Relaxed structures from a DFT study of these cases:
- N on O's site with added H near the interface of amorphous SiO2 on amorphous InGaZnO4 (model 2)
- N on O's site near the interface of amorphous SiO2 on amorphous InGaZnO4 (model 2)

They can include metastable forms and reference structures, such as a clean host or a free molecule. Learned potentials proposed many of the starting structures, and made any amorphous part.

A periodic cell (Ga20HIn20NO149Si35Zn20), relaxed in r2SCAN:
246
Lattice="11 0 0 0 11 0 0 0 26.7144" pbc="T T T"
O 6.995 1.436 0.12
In 8.416 5.784 0.101
In 0.002 9.01 0.067
O 3.527 9.028 0.149
Zn 9.032 1.128 0.219
O 7.255 3.939 0.526
Zn 10.723 3.491 0.62
O 6.717 6.903 0.745
O 6.798 9.476 0.909
Zn 5.902 0.172 0.956
O 9.745 10.516 0.992
Ga 2.55 10.496 1.1
Zn 2.675 7.533 1.239
O 9.726 7.768 1.275
Zn 2.35 2.529 1.721
O 3.972 6.202 1.68
O 4.239 0.042 1.772
O 9.534 2.368 1.773
O 1.445 9.158 1.815
O 1.012 4.042 2.02
O 1.624 0.825 2.145
O 9.085 5.292 2.089
Zn 10.719 6.533 2.345
In 8.495 9.201 2.264
Zn 10.568 0.707 2.443
In 7.904 3.411 2.57
In 5.722 6.644 2.591
O 3.548 3.298 2.943
O 1.507 6.809 2.901
In 2.844 5.215 3.183
O 6.621 1.958 3.334
Ga 4.585 10.237 3.432
O 7.475 7.617 3.459
O 6.763 5.037 3.634
Ga 1.673 8.556 3.64
O 3.591 8.71 3.644
O 8.964 10.776 3.554
In 0.075 3.607 3.824
Ga 8.495 5.954 3.823
O 6.38 10.161 3.764
Zn 4.835 2.356 3.979
Zn 1.921 0.78 4.233
O 0.173 1.623 4.248
Ga 7.381 0.635 4.412
O 9.142 4.038 4.405
O 4.462 6.215 4.414
O 10.083 6.687 4.385
O 3.868 0.596 4.459
O 0.957 9.986 4.625
O 1.586 4.603 5.052
Zn 6.889 8.658 5.124
Zn 10.103 0.095 5.155
Ga 5.755 5.106 5.319
Ga 3.748 7.665 5.439
O 1.869 7.728 5.476
O 8.614 1.323 5.649
O 4.601 3.596 5.563
O 5.014 8.983 5.971
Ga 2.797 3.558 6.064
In 0.194 6.44 6.149
O 6.664 6.709 6.123
O 6.147 0.957 6.25
O 8.241 9.569 6.164
O 2.388 1.747 6.27
In 9.009 3.228 6.407
O 7.034 4.212 6.439
In 4.276 0.063 6.488
Ga 1.075 9.448 6.476
O 10.976 10.988 6.926
O 3.995 6.629 7.047
O 9.538 5.288 7.159
Zn 7.821 0.345 7.272
Zn 6.131 2.668 7.28
O 2.674 9.913 7.289
Ga 0.885 1.493 7.361
O 10.889 3.017 7.373
Ga 7.724 5.784 7.357
N 10.903 8.253 7.401
Zn 5.583 7.727 7.481
Ga 9.112 8.824 7.587
O 2.866 3.982 7.847
O 8.039 2.263 8.145
O 1.139 5.967 8.244
Ga 3.011 5.781 8.306
O 8.165 7.413 8.385
O 4.421 0.625 8.597
Zn 10.932 4.481 8.627
Zn 3.318 2.39 8.844
O 8.348 10.116 8.805
O 5.415 3.073 9.033
O 1.58 1.34 9.092
O 7.192 5.241 9.115
Ga 0.674 7.691 9.074
O 5.422 8.697 9.058
In 3.593 9.697 9.165
H 0.903 10.565 9.371
O 2.502 7.86 9.629
Ga 8.545 2.78 9.817
O 4.105 5.736 9.822
Ga 8.735 6.24 9.825
Ga 5.635 4.665 9.932
O 0.485 9.902 9.967
Zn 9.648 10.724 10.096
O 9.921 1.618 10.223
O 9.497 4.455 10.158
O 10.343 7.227 10.255
In 7.054 8.959 10.264
In 5.29 1.372 10.432
Ga 0.676 2.031 10.533
O 3.625 2.597 10.822
O 1.043 3.827 10.855
O 7.332 2.183 11.124
Ga 3.627 7.11 11.116
O 3.494 10.586 11.063
O 7.884 7.151 11.203
O 6.092 10.628 11.298
Ga 2.756 3.928 11.644
O 8.713 9.772 11.567
O 5.855 4.754 11.773
In 1.6 10.159 11.797
Zn 10.583 4.696 11.92
O 5.26 7.856 11.853
O 0.903 1.131 12.111
O 2.947 5.706 12.237
In 9.638 7.975 12.291
O 2.685 8.294 12.333
In 7.575 0.407 12.496
Zn 6.916 3.419 12.682
In 6.662 6.435 12.766
In 4.419 9.641 12.751
O 10.759 6.324 12.868
Zn 1.459 7.035 13.18
O 0.28 9.132 13.274
O 2.64 3.417 13.42
O 6.154 1.875 13.499
O 8.074 4.761 13.531
O 10.344 3.496 13.616
O 2.432 10.527 13.838
O 8.973 0.754 13.866
In 0.964 2.14 13.89
O 8.133 7.602 13.85
O 5.633 10.504 14.172
In 3.482 5.088 14.255
O 5.279 6.244 14.421
Si 1.117 9.881 14.495
Si 9.17 4.127 14.578
Si 5.602 1.016 14.768
O 0.155 0.09 15.028
O 2.171 6.493 15.086
Si 9.513 0.011 15.161
O 4.139 1.529 15.246
O 8.951 9.521 15.34
O 8.298 3.055 15.435
Si 8.146 8.134 15.377
O 4.007 8.255 15.614
O 1.637 2.512 15.737
Si 5.285 7.26 15.72
O 1.398 8.895 15.735
O 9.842 5.051 15.752
O 6.582 8.18 15.826
Si 2.504 7.768 16.049
O 6.59 1.181 16.056
Si 3.161 2.431 16.144
O 3.89 3.995 16.156
O 9.175 0.811 16.514
Si 7.979 1.89 16.503
O 8.855 7.266 16.522
O 5.077 6.243 16.965
Si 9.391 5.862 17.086
Si 4.645 4.761 17.435
O 2.532 7.528 17.631
O 3.167 1.965 17.676
O 5.915 3.915 17.871
O 8.229 5.096 17.911
O 7.971 2.453 18.013
O 10.557 6.183 18.162
O 0.752 0.788 18.411
Si 7.397 3.861 18.53
O 3.623 4.841 18.655
Si 2.019 1.78 18.794
Si 2.568 7.927 19.2
O 1.396 3.193 19.264
O 9.874 9.777 19.258
O 2.985 9.464 19.456
Si 10.857 0.058 19.567
Si 10.851 6.552 19.722
O 1.125 7.538 19.789
O 2.896 1.09 19.973
O 3.644 7.052 20.009
O 7.37 3.893 20.137
Si 3.79 5.46 20.154
O 9.922 1.141 20.352
O 9.681 7.429 20.439
O 0.119 5.15 20.509
Si 2.561 10.613 20.532
Si 9.29 8.995 20.605
O 0.963 10.521 20.637
Si 1.255 3.995 20.666
O 5.253 5.249 20.73
O 2.648 4.748 21.037
O 7.698 9.058 20.963
Si 6.485 4.454 21.379
Si 9.393 0.596 21.796
O 0.987 2.864 21.788
O 9.824 9.984 21.834
O 7.771 0.545 21.895
O 3.201 10.485 21.979
O 5.854 3.238 22.233
Si 7.244 10.017 22.226
O 7.33 5.468 22.274
O 5.654 9.873 22.322
O 10.04 1.518 22.946
Si 4.405 10.606 23.028
Si 0.467 2.26 23.188
O 4.883 1.099 23.396
O 9.619 4.985 23.41
O 8.809 7.404 23.367
Si 8.26 5.878 23.532
Si 5.308 2.633 23.61
O 7.853 9.739 23.71
O 1.391 1.208 24.024
O 3.952 3.364 24.177
O 0.478 3.476 24.233
O 0.942 6.001 24.279
Si 8.875 8.666 24.386
O 3.888 9.905 24.377
Si 10.78 4.889 24.506
O 6.471 2.837 24.733
O 3.223 7.338 24.798
O 10.317 9.16 24.839
O 7.562 5.639 24.939
Si 2.06 6.368 25.391
Si 4.003 8.647 25.374
O 5.587 8.317 25.45
Si 1.217 1.252 25.654
Si 3.469 3.516 25.713
O 8.161 8.19 25.791
O 2.756 4.952 25.913
O 10.241 4.898 26.056
O 10.795 1.813 26.19
O 2.389 2.351 26.247
O 1.547 10.792 26.256
Si 6.383 2.905 26.357
O 1.309 7.143 26.592
Si 6.74 8.247 26.55
O 4.774 3.168 26.655

A periodic cell (Ga20HIn20NO149Si35Zn20), relaxed in r2SCAN:
246
Lattice="11 0 0 0 11 0 0 0 26.7144" pbc="T T T"
In 0.01 9.038 0.045
O 7.01 1.471 0.124
In 8.442 5.82 0.101
O 3.535 9.055 0.145
Zn 9.042 1.159 0.215
O 7.267 3.975 0.528
Zn 10.747 3.517 0.604
O 6.735 6.934 0.724
O 6.807 9.507 0.899
Zn 5.916 0.206 0.96
O 9.754 10.541 0.978
Ga 2.559 10.517 1.097
Zn 2.685 7.56 1.232
O 9.732 7.788 1.246
O 3.984 6.223 1.642
Zn 2.38 2.531 1.714
O 4.247 0.076 1.766
O 9.557 2.4 1.767
O 1.438 9.185 1.805
O 1.047 4.056 1.998
O 1.634 0.842 2.149
O 9.116 5.317 2.085
In 8.508 9.227 2.246
Zn 10.737 6.573 2.328
Zn 10.583 0.731 2.43
In 7.922 3.435 2.57
In 5.742 6.649 2.555
O 3.605 3.322 2.889
O 1.524 6.834 2.89
In 2.854 5.219 3.136
O 6.643 1.976 3.327
O 7.495 7.642 3.435
Ga 4.596 10.273 3.428
O 8.978 10.805 3.538
O 6.785 5.063 3.622
Ga 1.668 8.595 3.625
O 3.593 8.745 3.604
In 0.081 3.634 3.788
Ga 8.518 5.979 3.814
O 6.392 10.194 3.754
Zn 4.855 2.378 3.959
O 0.177 1.655 4.239
Zn 1.921 0.807 4.252
Ga 7.403 0.658 4.41
O 9.161 4.062 4.401
O 4.484 6.235 4.352
O 10.1 6.743 4.366
O 3.872 0.628 4.46
O 0.96 10.017 4.637
O 1.621 4.587 5.006
Zn 10.117 0.135 5.138
Zn 6.92 8.685 5.096
Ga 5.748 5.133 5.3
Ga 3.76 7.688 5.353
O 1.89 7.773 5.443
O 4.607 3.61 5.544
O 8.624 1.356 5.654
O 5.02 9.008 5.915
Ga 2.799 3.546 6.051
In 0.232 6.5 6.114
O 6.693 6.753 6.094
O 8.245 9.65 6.138
O 6.145 0.985 6.248
O 2.349 1.747 6.289
In 9.055 3.233 6.427
O 7.047 4.223 6.402
In 4.285 0.09 6.488
Ga 1.105 9.475 6.495
O 10.956 0 6.925
O 4.069 6.583 6.927
O 9.564 5.293 7.056
Ga 7.785 5.787 7.244
Zn 7.794 0.381 7.303
Zn 6.131 2.703 7.256
O 2.722 9.905 7.267
Ga 0.861 1.494 7.434
Zn 5.511 7.767 7.409
N 10.935 8.297 7.444
O 10.876 3.04 7.534
Ga 9.222 9.024 7.541
O 2.934 3.962 7.836
O 1.306 6.055 7.98
O 8.028 2.251 8.159
Ga 3.1 5.774 8.219
O 8.32 7.463 8.245
H 7.456 7.821 8.487
O 4.436 0.622 8.618
Zn 0.045 4.653 8.591
O 8.297 10.088 8.833
Zn 3.288 2.369 8.851
O 5.47 3.101 9.028
O 7.131 5.427 8.995
O 5.463 8.709 9.016
O 1.615 1.298 9.114
Ga 0.595 7.614 9.14
In 3.551 9.708 9.17
O 2.454 7.876 9.692
O 4.153 5.814 9.76
O 10.468 6.209 9.752
Ga 8.529 2.524 9.887
Ga 5.645 4.705 9.883
Ga 8.669 5.89 9.963
O 9.927 1.37 10.174
Zn 9.618 10.485 10.198
In 5.296 1.419 10.416
Ga 0.642 1.899 10.537
In 6.834 8.969 10.527
O 10.938 9.013 10.545
O 9.035 4.157 10.625
O 3.638 2.633 10.805
O 0.949 3.716 10.86
Ga 3.61 7.104 11.122
O 3.285 10.507 11.054
O 7.27 1.985 11.172
O 8.006 7.144 11.151
O 5.85 10.653 11.411
Ga 2.66 3.879 11.634
O 5.984 4.776 11.693
O 8.458 9.773 11.708
In 1.438 9.944 11.742
O 5.309 7.882 11.839
Zn 10.493 4.622 11.928
O 0.842 0.988 12.119
O 2.962 5.649 12.191
In 9.658 8.081 12.282
O 2.725 8.223 12.427
Zn 7.026 3.408 12.594
O 10.768 6.371 12.639
In 7.382 0.357 12.676
In 6.733 6.413 12.767
In 4.284 9.712 12.805
Zn 1.411 7.023 13.235
O 2.583 3.394 13.415
O 0.294 9.037 13.43
O 6.138 2.011 13.601
O 8.069 4.739 13.601
O 10.35 3.478 13.663
O 8.187 7.572 13.843
O 2.427 10.515 13.848
O 8.932 0.732 13.901
In 0.942 2.069 13.875
In 3.458 5.076 14.224
O 5.639 10.598 14.164
O 5.267 6.233 14.367
Si 9.18 4.101 14.627
Si 1.14 9.882 14.561
Si 5.58 1.099 14.822
O 0.148 0.093 15.046
O 2.157 6.5 15.097
Si 9.502 10.996 15.186
O 4.094 1.532 15.279
O 8.971 9.49 15.348
Si 8.158 8.112 15.369
O 8.344 3.033 15.515
O 4.017 8.243 15.589
O 1.6 2.517 15.727
Si 5.291 7.243 15.67
O 9.862 5.066 15.764
O 6.578 8.18 15.75
O 1.45 8.941 15.83
O 6.561 1.209 16.119
O 3.87 4.012 16.148
Si 2.525 7.768 16.069
Si 3.117 2.459 16.153
O 8.808 7.245 16.546
O 9.145 0.754 16.559
Si 7.978 1.866 16.559
O 5.112 6.232 16.923
Si 9.393 5.856 17.104
Si 4.657 4.766 17.421
O 2.592 7.507 17.646
O 3.142 2.01 17.688
O 5.925 3.913 17.863
O 8.255 5.064 17.932
O 7.967 2.424 18.071
O 10.56 6.208 18.167
O 0.739 0.812 18.408
Si 7.398 3.848 18.548
O 3.647 4.871 18.649
Si 1.998 1.808 18.801
Si 2.587 7.943 19.207
O 1.373 3.222 19.265
O 9.861 9.801 19.255
O 3.001 9.483 19.455
Si 10.851 0.074 19.564
Si 10.858 6.583 19.724
O 1.13 7.572 19.773
O 2.878 1.113 19.973
O 3.645 7.069 20.039
O 7.367 3.901 20.153
Si 3.801 5.476 20.157
O 9.93 1.163 20.356
O 9.686 7.456 20.442
O 0.129 5.187 20.52
Si 2.56 10.631 20.526
Si 9.286 9.019 20.605
O 0.962 10.522 20.621
Si 1.253 4.021 20.669
O 5.26 5.269 20.738
O 2.658 4.754 21.031
O 7.694 9.082 20.96
Si 6.487 4.472 21.391
Si 9.393 0.62 21.797
O 0.982 2.888 21.788
O 9.822 10.008 21.833
O 7.77 0.572 21.886
O 3.198 10.517 21.976
O 5.855 3.255 22.239
Si 7.239 10.046 22.218
O 7.335 5.488 22.281
O 5.649 9.902 22.313
O 10.04 1.54 22.95
Si 4.402 10.632 23.025
Si 0.467 2.282 23.187
O 4.886 1.119 23.409
O 9.633 5.017 23.402
O 8.813 7.435 23.355
Si 8.272 5.907 23.53
Si 5.314 2.654 23.618
O 7.852 9.769 23.701
O 1.396 1.23 24.017
O 3.959 3.39 24.178
O 0.484 3.499 24.231
O 0.958 6.025 24.269
Si 8.882 8.7 24.369
O 3.882 9.925 24.369
Si 10.793 4.917 24.498
O 6.48 2.865 24.736
O 3.239 7.356 24.799
O 10.326 9.195 24.817
O 7.585 5.671 24.941
Si 2.071 6.39 25.387
O 5.596 8.352 25.441
Si 4.01 8.672 25.371
Si 1.228 1.273 25.647
Si 3.477 3.54 25.715
O 8.173 8.231 25.777
O 2.757 4.971 25.913
O 10.259 4.927 26.049
O 10.807 1.836 26.183
O 2.404 2.367 26.241
O 1.556 10.813 26.251
Si 6.395 2.94 26.36
Si 6.753 8.282 26.536
O 1.316 7.172 26.582
O 4.785 3.199 26.654

A periodic cell (Ga20HIn20NO149Si35Zn20), relaxed in r2SCAN:
246
Lattice="11 0 0 0 11 0 0 0 26.7144" pbc="T T T"
O 7.007 1.464 0.122
In 8.43 5.812 0.109
In 0.009 9.036 0.067
O 3.532 9.053 0.146
Zn 9.037 1.159 0.226
O 7.267 3.966 0.526
Zn 10.738 3.516 0.616
O 6.724 6.927 0.735
O 6.807 9.503 0.903
Zn 5.917 0.202 0.967
O 9.752 10.544 0.996
Ga 2.557 10.518 1.102
Zn 2.677 7.561 1.241
O 9.729 7.794 1.269
Zn 2.362 2.543 1.729
O 3.977 6.233 1.667
O 4.245 0.071 1.765
O 9.545 2.402 1.776
O 1.448 9.181 1.816
O 1.03 4.064 2.01
O 1.632 0.844 2.148
O 9.103 5.321 2.102
In 8.501 9.233 2.263
Zn 10.577 0.734 2.443
Zn 10.722 6.573 2.354
In 7.916 3.443 2.579
In 5.732 6.664 2.579
O 3.583 3.332 2.911
O 1.51 6.835 2.906
In 2.851 5.236 3.166
O 6.633 1.983 3.321
O 7.488 7.647 3.443
Ga 4.588 10.268 3.426
O 6.776 5.066 3.628
Ga 1.676 8.586 3.646
O 3.594 8.741 3.635
O 8.962 10.801 3.565
O 6.385 10.196 3.749
In 0.074 3.644 3.807
Ga 8.503 5.986 3.838
Zn 4.848 2.384 3.959
Zn 1.918 0.809 4.249
O 0.175 1.661 4.231
Ga 7.377 0.673 4.426
O 9.157 4.078 4.429
O 4.476 6.242 4.389
O 10.087 6.733 4.406
O 3.869 0.629 4.45
O 0.95 10.016 4.625
O 1.613 4.605 5.019
Zn 10.109 0.155 5.146
Zn 6.906 8.697 5.099
Ga 5.758 5.141 5.314
Ga 3.764 7.696 5.419
O 1.885 7.765 5.474
O 8.624 1.373 5.649
O 4.619 3.612 5.551
O 5.028 9.015 5.949
Ga 2.807 3.56 6.041
O 6.712 6.761 6.078
O 6.157 0.975 6.218
In 0.22 6.493 6.155
O 8.214 9.599 6.205
O 2.357 1.765 6.264
In 9.04 3.258 6.449
O 7.05 4.246 6.425
In 4.29 0.077 6.468
Ga 1.058 9.506 6.484
O 10.962 0.04 6.915
O 4.096 6.625 6.993
Zn 6.131 2.696 7.236
O 9.55 5.309 7.19
Zn 7.835 0.36 7.281
Ga 7.741 5.833 7.314
O 2.685 9.925 7.252
Ga 0.879 1.519 7.409
N 10.893 8.316 7.433
O 10.876 3.048 7.517
Zn 5.626 7.781 7.457
Ga 9.089 8.844 7.62
O 2.913 3.989 7.821
O 8.011 2.234 8.141
O 1.255 6.051 8.061
Ga 3.075 5.794 8.224
O 8.195 7.408 8.428
O 4.427 0.641 8.574
Zn 0.007 4.621 8.663
Zn 3.311 2.405 8.833
O 8.326 10.105 8.86
O 5.427 3.065 9.006
O 7.076 5.302 9.036
O 5.391 8.725 9.043
O 1.627 1.34 9.102
Ga 0.692 7.782 9.086
In 3.556 9.749 9.143
O 2.507 7.91 9.653
Ga 8.526 2.613 9.839
O 4.089 5.757 9.797
Ga 8.607 6.068 9.823
Ga 5.586 4.651 9.909
O 10.521 6.488 9.887
O 9.915 1.454 10.193
Zn 9.705 10.552 10.156
O 9.244 4.287 10.343
In 6.999 8.951 10.283
In 5.273 1.39 10.4
Ga 0.647 1.957 10.503
O 0.057 9.148 10.511
O 3.651 2.683 10.807
O 0.943 3.779 10.846
H 10.786 6.429 10.878
O 3.37 10.599 11.04
O 7.281 2.087 11.148
Ga 3.652 7.12 11.097
O 8.038 7.16 11.201
O 5.964 10.629 11.309
Ga 2.662 3.934 11.618
O 5.927 4.782 11.728
O 8.535 9.797 11.663
O 5.331 7.862 11.809
In 1.515 10.03 11.753
Zn 10.388 4.492 11.99
O 0.847 1.042 12.085
O 2.933 5.705 12.21
In 9.638 8.151 12.348
O 10.827 6.39 12.368
O 2.757 8.282 12.366
In 7.436 0.384 12.576
Zn 6.938 3.415 12.633
In 6.722 6.441 12.736
In 4.396 9.688 12.694
Zn 1.447 7.046 13.162
O 2.587 3.424 13.4
O 8.123 4.713 13.53
O 0.323 8.963 13.452
O 6.127 1.96 13.566
O 10.37 3.456 13.69
O 2.387 10.549 13.811
O 8.912 0.743 13.891
In 1.008 2.04 13.866
O 8.223 7.521 13.879
O 5.639 10.556 14.131
In 3.464 5.092 14.223
O 5.288 6.224 14.373
Si 9.168 4.08 14.627
Si 1.139 9.876 14.556
Si 5.58 1.05 14.792
O 0.127 0.078 15.015
O 2.14 6.531 15.053
Si 9.486 0 15.167
O 4.104 1.514 15.265
O 8.96 9.492 15.329
Si 8.171 8.101 15.391
O 8.297 3.036 15.502
O 4.031 8.226 15.6
O 1.618 2.499 15.722
Si 5.303 7.229 15.68
O 9.836 5.063 15.755
O 6.593 8.162 15.767
O 1.486 8.977 15.845
O 6.559 1.17 16.091
Si 3.136 2.443 16.149
O 3.875 4.003 16.141
Si 2.529 7.772 16.058
O 9.146 0.765 16.54
Si 7.958 1.853 16.546
O 8.84 7.259 16.575
O 5.124 6.214 16.929
Si 9.386 5.844 17.113
Si 4.654 4.751 17.422
O 2.581 7.476 17.631
O 3.153 2 17.685
O 5.912 3.887 17.869
O 8.231 5.053 17.916
O 7.953 2.409 18.057
O 10.556 6.16 18.18
O 0.747 0.8 18.406
Si 7.388 3.832 18.547
O 3.639 4.86 18.645
Si 2.009 1.792 18.801
Si 2.584 7.923 19.192
O 1.387 3.205 19.272
O 9.867 9.787 19.255
O 2.998 9.464 19.432
Si 10.86 0.06 19.564
Si 10.861 6.56 19.732
O 1.128 7.554 19.761
O 2.893 1.091 19.966
O 3.644 7.056 20.028
O 7.371 3.886 20.151
Si 3.806 5.465 20.152
O 9.94 1.15 20.355
O 9.691 7.439 20.443
O 0.143 5.17 20.534
Si 2.57 10.608 20.516
Si 9.294 9.005 20.609
O 0.972 10.505 20.616
Si 1.267 4.003 20.678
O 5.272 5.263 20.719
O 2.673 4.738 21.035
O 7.704 9.068 20.966
Si 6.49 4.464 21.389
Si 9.403 0.607 21.797
O 0.998 2.871 21.796
O 9.834 9.996 21.833
O 7.78 0.558 21.885
O 3.212 10.482 21.962
O 5.846 3.256 22.239
Si 7.25 10.034 22.226
O 7.339 5.48 22.278
O 5.661 9.89 22.321
O 10.046 1.531 22.948
Si 4.406 10.618 23.021
Si 0.471 2.274 23.196
O 4.877 1.114 23.389
O 9.631 5.01 23.407
O 8.812 7.426 23.362
Si 8.27 5.898 23.535
Si 5.305 2.646 23.617
O 7.864 9.763 23.708
O 1.396 1.223 24.029
O 3.952 3.379 24.182
O 0.481 3.494 24.234
O 0.954 6.019 24.278
Si 8.884 8.687 24.383
O 3.884 9.919 24.367
Si 10.789 4.911 24.506
O 6.472 2.852 24.734
O 3.235 7.353 24.802
O 10.327 9.179 24.835
O 7.577 5.66 24.943
Si 2.068 6.386 25.395
O 5.595 8.347 25.445
Si 4.009 8.667 25.374
Si 1.224 1.27 25.66
Si 3.474 3.535 25.721
O 8.169 8.214 25.787
O 2.759 4.969 25.918
O 10.25 4.922 26.055
O 10.802 1.835 26.192
O 2.398 2.366 26.25
O 1.549 10.809 26.259
Si 6.393 2.932 26.36
Si 6.748 8.274 26.545
O 1.314 7.167 26.59
O 4.784 3.194 26.657

A periodic cell (Ga20HIn20NO149Si35Zn20), relaxed in r2SCAN:
246
Lattice="11 0 0 0 11 0 0 0 26.7144" pbc="T T T"
O 7.007 1.476 0.125
In 8.431 5.826 0.106
In 0.009 9.049 0.064
O 3.53 9.066 0.148
Zn 9.036 1.172 0.23
O 7.266 3.979 0.524
Zn 10.738 3.528 0.614
O 6.723 6.939 0.73
O 6.808 9.516 0.9
Zn 5.918 0.214 0.974
O 9.752 10.557 0.995
Ga 2.554 10.529 1.107
Zn 2.674 7.575 1.243
O 9.727 7.805 1.26
Zn 2.362 2.55 1.734
O 3.975 6.245 1.66
O 4.243 0.087 1.766
O 9.545 2.417 1.778
O 1.444 9.193 1.819
O 1.031 4.073 2.005
O 9.101 5.335 2.098
O 1.63 0.853 2.154
Zn 10.722 6.588 2.347
In 8.502 9.244 2.258
Zn 10.574 0.744 2.446
In 7.914 3.459 2.578
In 5.731 6.674 2.573
O 3.588 3.345 2.904
O 1.509 6.848 2.905
In 2.849 5.247 3.158
O 6.63 1.997 3.315
O 7.486 7.663 3.434
Ga 4.584 10.285 3.428
O 6.775 5.08 3.628
O 3.592 8.758 3.633
O 8.957 10.814 3.562
Ga 1.673 8.6 3.65
O 6.381 10.214 3.749
In 0.068 3.651 3.798
Ga 8.5 6.001 3.835
Zn 4.847 2.398 3.959
O 0.166 1.669 4.232
Zn 1.909 0.818 4.262
Ga 7.376 0.691 4.423
O 9.155 4.096 4.426
O 4.477 6.256 4.379
O 10.084 6.763 4.386
O 3.864 0.644 4.455
O 0.939 10.024 4.636
O 1.611 4.611 5.008
Zn 10.099 0.16 5.149
Zn 6.916 8.714 5.091
Ga 5.755 5.162 5.318
Ga 3.768 7.707 5.411
O 4.615 3.626 5.548
O 1.89 7.777 5.469
O 8.622 1.397 5.645
O 5.031 9.027 5.944
Ga 2.802 3.566 6.031
In 0.22 6.518 6.127
O 6.729 6.784 6.066
O 6.155 0.991 6.217
O 8.222 9.621 6.199
O 2.332 1.778 6.26
O 7.04 4.27 6.434
In 4.295 0.081 6.467
In 9.031 3.282 6.45
Ga 1.047 9.518 6.501
O 10.948 0.055 6.921
O 4.13 6.617 6.972
O 9.547 5.336 7.146
Zn 6.125 2.714 7.235
O 2.686 9.928 7.242
Zn 7.836 0.378 7.276
Ga 7.746 5.864 7.319
Ga 0.858 1.543 7.411
Zn 5.639 7.799 7.446
N 10.887 8.323 7.448
O 10.859 3.077 7.55
Ga 9.086 8.859 7.621
O 2.919 3.983 7.816
O 1.302 6.072 7.991
O 8.005 2.243 8.14
Ga 3.107 5.786 8.199
O 8.181 7.439 8.438
O 4.415 0.643 8.572
Zn 0.016 4.689 8.632
Zn 3.299 2.399 8.827
O 8.312 10.119 8.859
O 5.431 3.079 9.013
O 7.113 5.316 9.04
O 5.363 8.72 9.04
O 1.616 1.328 9.095
Ga 0.65 7.681 9.089
In 3.528 9.744 9.136
O 2.463 7.913 9.684
Ga 8.504 2.592 9.847
O 4.107 5.766 9.783
Ga 8.669 6.059 9.833
Ga 5.618 4.669 9.902
O 10.55 6.341 9.853
O 9.904 1.442 10.192
Zn 9.676 10.547 10.172
In 6.986 8.939 10.263
In 5.267 1.393 10.388
Ga 0.64 1.931 10.502
O 9.123 4.244 10.464
O 10.979 9.086 10.589
O 3.629 2.662 10.8
O 0.925 3.737 10.893
O 3.337 10.585 11.031
Ga 3.652 7.112 11.084
O 7.256 2.052 11.153
O 8.066 7.165 11.197
H 10.933 6.363 11.281
O 5.929 10.62 11.298
Ga 2.651 3.912 11.623
O 5.931 4.779 11.729
O 8.487 9.81 11.665
In 1.501 9.992 11.747
O 5.341 7.849 11.798
Zn 10.327 4.363 11.991
O 0.822 1.001 12.083
O 2.921 5.692 12.205
O 10.866 6.351 12.318
In 9.639 8.19 12.309
O 2.776 8.273 12.374
In 7.393 0.373 12.59
Zn 6.956 3.408 12.617
In 6.747 6.434 12.72
In 4.402 9.685 12.669
Zn 1.491 7.048 13.194
O 2.612 3.398 13.405
O 8.148 4.686 13.541
O 0.331 8.883 13.484
O 6.122 1.982 13.588
O 10.386 3.417 13.721
O 2.362 10.536 13.804
O 8.883 0.719 13.901
In 1.038 1.995 13.861
O 8.279 7.489 13.864
O 5.639 10.565 14.114
In 3.491 5.068 14.212
O 5.302 6.205 14.353
Si 9.18 4.048 14.648
Si 1.133 9.846 14.563
Si 5.578 1.052 14.798
O 0.114 0.046 15.003
O 2.158 6.513 15.057
Si 9.474 10.979 15.169
O 4.098 1.491 15.277
O 8.973 9.464 15.334
Si 8.193 8.07 15.376
O 8.302 3.018 15.528
O 4.048 8.208 15.591
O 1.619 2.478 15.72
Si 5.319 7.208 15.66
O 6.608 8.143 15.72
O 9.853 5.041 15.765
O 1.506 8.964 15.855
O 6.555 1.152 16.101
O 3.885 3.989 16.139
Si 2.55 7.757 16.063
Si 3.137 2.433 16.154
O 9.142 0.737 16.548
Si 7.956 1.827 16.561
O 8.83 7.225 16.576
O 5.149 6.196 16.912
Si 9.394 5.821 17.12
Si 4.667 4.74 17.419
O 2.608 7.466 17.634
O 3.154 2.005 17.693
O 5.918 3.874 17.878
O 8.249 5.02 17.926
O 7.947 2.378 18.075
O 10.561 6.156 18.184
O 0.748 0.801 18.405
Si 7.394 3.808 18.558
O 3.647 4.867 18.637
Si 2.007 1.794 18.805
Si 2.595 7.923 19.193
O 1.385 3.208 19.274
O 9.864 9.79 19.254
O 3.01 9.464 19.43
Si 10.861 0.059 19.562
Si 10.868 6.564 19.734
O 1.133 7.561 19.75
O 2.889 1.092 19.97
O 3.647 7.055 20.039
Si 3.816 5.463 20.148
O 7.38 3.869 20.162
O 9.949 1.153 20.355
O 9.698 7.444 20.445
O 0.158 5.18 20.541
Si 2.572 10.606 20.515
Si 9.296 9.008 20.61
O 0.975 10.494 20.607
Si 1.276 4.006 20.681
O 5.287 5.263 20.701
O 2.689 4.729 21.031
O 7.705 9.071 20.968
Si 6.496 4.465 21.39
Si 9.406 0.613 21.796
O 1.003 2.875 21.798
O 9.837 10.001 21.832
O 7.783 0.565 21.878
O 3.21 10.481 21.962
O 5.84 3.267 22.243
Si 7.251 10.042 22.224
O 7.343 5.485 22.274
O 5.662 9.9 22.32
O 10.046 1.538 22.947
Si 4.405 10.625 23.021
Si 0.472 2.281 23.198
O 4.872 1.123 23.385
O 9.635 5.022 23.402
O 8.81 7.438 23.358
Si 8.272 5.908 23.532
Si 5.3 2.654 23.619
O 7.865 9.775 23.706
O 1.395 1.23 24.032
O 3.947 3.386 24.186
O 0.48 3.503 24.234
O 0.958 6.028 24.277
Si 8.884 8.697 24.381
O 3.881 9.929 24.368
Si 10.791 4.922 24.505
O 6.468 2.858 24.735
O 3.236 7.363 24.805
O 10.327 9.189 24.832
O 7.58 5.668 24.939
Si 2.069 6.397 25.397
O 5.594 8.361 25.444
Si 4.007 8.679 25.376
Si 1.222 1.28 25.663
Si 3.472 3.544 25.725
O 8.167 8.225 25.783
O 2.757 4.978 25.92
O 10.25 4.934 26.052
O 10.8 1.846 26.192
O 2.396 2.375 26.253
O 1.547 10.819 26.262
Si 6.391 2.942 26.362
Si 6.748 8.287 26.543
O 1.313 7.178 26.59
O 4.783 3.203 26.658
